formula  case  functional  remark  C_Q (e²qQ/h) of ¹⁷O [MHz]
InGaZnO₄ in the amorphous state  O atom (bonded to 2 Ga and 1 Zn; 2.52 Å from the defect) at an O vacancy holding one H (charge -1; as H on metal; the missing O was bonded to 2 Ga and 2 Zn; nearest metals Zn at 2.0 Å, Ga at 2.0 Å, Zn at 2.0 Å, Ga at 2.4 Å and Zn at 3.3 Å)  LAK on r2SCAN geometries  such values missed their lab check; a learned potential made the glass; metals trap two of the electrons, and in HSE06 such forms are almost never as stable as charge +1  3.30